Calculated properties

At the DD-RSH-CAM level, the point defect Cd_Ga in cubic Ga7AlAs8 (space group F-43m) (ordered-alloy host, Wyckoff position 24g, coordinated by 4 As atoms (mean bond length 2.46 Å)) shows a nearest-neighbor Cd-As distance (charge state -1) of 2.57 angstrom and a displacement of Cd from the lattice site in charge state -1 of 0.03 angstrom.